Calculated properties

## monoclinic Al₈As₃PSb₄ in C2
HSE06 hybrid DFT results
remark: doubtful
conduction-band effective mass: 0.33 m_e

## monoclinic Zn₃HgBe₂S₆ in C2
r2SCAN meta-GGA results
conduction-band effective mass: 0.29 m_e